Calculated properties

Task: estimate the SOGGA11-X result for triclinic Sc2InAl2N5 (No. 2).
Answer: computed lowest direct band-gap energy E_dir 5.259 eV

Q: What does HSE06 hybrid DFT give for tetragonal LaPt2Ge2 (No. 139) (with the lattice vectors of UPt2Ge2)?
A: The D(E) averaged from about 0.4 eV below to about 0.4 eV above E_F is 0.536 states/eV per atom.

Task: estimate the BEEF-vdW result for alpha-CO.
Answer: polycrystalline Poisson's ratio ν (Hill average) 0.385

Q: What does DFT (PBEsol) give for rhombohedral Al5Ga2P6As (No. 160) (under an applied pressure of 1 GPa)?
A: The CBM effective mass is 0.33 m_0.

Task: estimate the PBEsol+SOC result for orthorhombic Ti2VAu (No. 40).
Answer: D(E) averaged from about 0.2 eV below to about 0.2 eV above E_F 0.841 states/eV per atom

Q: What does r2SCAN meta-GGA give for tetragonal UNiSn2 (No. 129) (remark: not the ground state)?
A: The computed band gap E_g is 0.0 eV.

Q: What does SevenNet-0 (machine-learned potential) give for RuNiAl2 (P4/mmm)?
A: The bulk modulus B_0 is 220 GPa.

Q: What does WC give for monoclinic Rb2SrSn2S4 (No. 12) ((001) biaxial strain, ε = +2%)?
A: The CBM effective mass is 0.43 m_0.